Hf₂SnS₆ in #12, 2D slab, 1 layer; r2SCAN+D3(BJ); harmonic average of the effective mass of holes over crystal directions 0.446 m₀
YInSiGeO₇ in #1; LDA; harmonic average of the effective mass of holes over crystal directions 1.624 m₀; enthalpy of mixing ΔH_mix from the C2 end members YInSi₂O₇ and YInGe₂O₇ 7.881 meV per atom
MgZn3Cl8 in P1; LAK; harmonic average of the effective mass of holes over crystal directions 1.445 m₀
KLiTaNbO₆ in #146; mBJ; harmonic average of the effective mass of holes over crystal directions 2.041 m₀
ordered SnS₀.₅Se₀.₅ in #38, 2D slab, 1 layer; LDA (remark: doubtful); harmonic average of the effective mass of holes over crystal directions 0.094 m₀
ordered GaTe₀.₅Se₀.₅ in #156; PBE+D3; harmonic average of the effective mass of holes over crystal directions 0.234 m₀
CuAgZn₄In₂Se₈ in #38; GGA-PBEsol; harmonic average of the effective mass of holes over crystal directions 0.114 m₀; enthalpy of mixing ΔH_mix from the I4̄2m end members CuZn₂InSe₄ and AgZn₂InSe₄ 3.293 meV per atom
In₂Ga₂AlAs₃P₂ in #8; GGA-PBEsol; harmonic average of the effective mass of holes over crystal directions 0.118 m₀; enthalpy of mixing ΔH_mix from the Cm end members In₂Ga₂AlP₅ and In₂Ga₂AlAs₅ 6.612 meV per atom
BaSrHf₂O₆ in #65; PBEsol+U; harmonic average of the effective mass of holes over crystal directions 1.245 m₀; Hill-averaged shear modulus G_H 100.4 GPa; Young's modulus (Voigt–Reuss–Hill average) 249.5 GPa; maximum zone-centre vibrational frequency of the computational cell 787.8 cm^-1; Poisson's ratio from the Hill-averaged bulk and shear moduli 0.243; v_L (polycrystal) 6.066 km s⁻¹
ScInGa2O6 in R3; GGA-PBE (remark: doubtful); harmonic average of the effective mass of holes over crystal directions 2.027 m₀
MgCd₂SeTe₂ in #156; GLLB-SC; harmonic average of the effective mass of holes over crystal directions 0.291 m₀
HfSnGe₂O₈ in #10; GGA-PBEsol; harmonic average of the effective mass of holes over crystal directions 1.472 m₀; enthalpy of mixing ΔH_mix from the P2/m end members HfSn₃O₈ and HfGe₃O₈ 25.04 meV per atom
PbNCSCl in #11; LDA (remark: doubtful); harmonic average of the effective mass of holes over crystal directions 0.951 m₀
ordered Ga₀.₆Al₀.₄Sb in #44; GGA-PBE (remark: doubtful: the gap is so narrow that the bands may be inverted); harmonic average of the effective mass of holes over crystal directions 0.053 m₀
Sn₂P₂IBr in #8; rev-vdW-DF2 (remark: doubtful); harmonic average of the effective mass of holes over crystal directions 0.604 m₀
Cd₂HgZn₅S₈ in #6; PBE+D3(BJ); harmonic average of the effective mass of holes over crystal directions 0.429 m₀; enthalpy of mixing ΔH_mix from the Pm end members Hg₃Zn₅S₈ and Cd₃Zn₅S₈ 0.322 meV per atom